Calculated properties

We ran DFT-PBEsol on Hf2P3I3 (Pm) and found that its density of electronic states g(E) within roughly 0.2 eV on either side of the Fermi level is 0.189 states/eV per atom. We ran DFT-r2SCAN on a (010) film of CoNiSi2 (about 12 Å thick (on the ordered crystal's own axes)) and found that its density of electronic states g(E) within roughly 0.2 eV on either side of the Fermi level is 0.431 states/eV per atom. We ran optB86b-vdW on IrCoGeSi (P2_1) and found that its density of electronic states g(E) within roughly 0.2 eV on either side of the Fermi level is 0.347 states/eV per atom. When the (010) surface plane of MnP-type nickel monosilicide (8.4 Å film) is calculated with DFT-PBE, the density of electronic states g(E) within roughly 0.2 eV on either side of the Fermi level is 0.408 states/eV per atom.